Computed values

(101)-oriented tetragonal Ti4Co5Cu surface [P4/mmm], 8.7 Å thick film | r2SCAN+rVV10 (remark: doubtful: it includes the strain energy of another functional's geometry) | surface energy σ: 2.45 J/m^2
(010)-oriented monoclinic Bi2AsS2 surface [C2/m], 6.1 Å thick film | DFT-r2SCAN | surface energy σ: 0.57 J/m^2
(110)-oriented tetragonal Sr2AgGa surface [P4/mmm], 8.1 Å thick film | DFT-r2SCAN | surface energy σ: 0.57 J/m^2
(010)-oriented orthorhombic Nb2IrPdSi2 surface [Pmc21], 22.0 Å thick film | DFT-PBEsol | surface energy σ: 2.96 J/m^2
Pd7Ag2 [P-31m], (10-11) surface, 10.6 Å film | SevenNet-l3i5 (machine-learned potential) | surface energy σ: 1.32 J/m^2
(100)-oriented monoclinic Mg3ZnAl surface [C2/m], 10.4 Å thick film | DFT-HSE06 (remark: doubtful: it includes the strain energy of another functional's geometry) | surface energy σ: 0.61 J/m^2
BaZnCl4 [Pbcn], (001) surface, 6.8 Å film | r2SCAN+D4 | surface energy σ: 0.25 J/m^2
Ba2Se3 [I41md], (110) surface, 8.6 Å film | DFT-r2SCAN | surface energy σ: 0.40 J/m^2
(11-20)-oriented rhombohedral Ba2SrCa surface [R3m], 6.2 Å thick film | rev-vdW-DF2 (remark: doubtful: it includes the strain energy of another functional's geometry) | surface energy σ: 0.42 J/m^2
(110)-oriented cubic MgNi2Al surface [Fm-3m], 10.3 Å thick film | HISS (remark: doubtful: it includes the strain energy of another functional's geometry) | surface energy σ: 1.47 J/m^2
SrPd2Sb [Pnma], (100) surface, 11.6 Å film | HISS+SOC (remark: doubtful: it includes the strain energy of another functional's geometry) | surface energy σ: 1.01 J/m^2
(001)-oriented monoclinic K2NbCl2Br4 surface [C2/m], 5.9 Å thick film | DFT (LDA) (remark: doubtful: it includes the strain energy of another functional's geometry) | surface energy σ: 0.16 J/m^2